DFT results

* magnesium iron oxide Mg<sub>4</sub>FeO<sub>5</sub> (No. 12): r2SCAN+U calculated band gap 2.43 eV